Within SevenNet-0 (machine-learned potential), AsGa<sub>3</sub>PSb (Cmc2<sub>1</sub>) (remark: without LO-TO splitting) is found to have a highest Γ-point phonon frequency of 318 cm^-1. Within r2SCAN, a Si-for-In substitution (SiIn) (next to 4 P) in In<sub>4</sub>NP<sub>3</sub> (Amm2) (1 in 16) is found to have a substitutional energy of -0.7 eV. A nanosheet of NiS<sub>6</sub>Ta<sub>2</sub> was studied in PBEsol (remark: doubtful), where its electronic density of states near the Fermi level (within about 0.4 eV) equals 0.190 states/eV per atom. Within mBEEF, a neutral vacancy on the Sn sublattice (VSn) (next to 3 Ge and 1 Si) in GeSi<sub>9</sub>Sn<sub>2</sub> (P3m1) (48-atom cell) is found to have an electronic density of states near the Fermi level (within about 0.4 eV) of 0.160 states/eV per atom.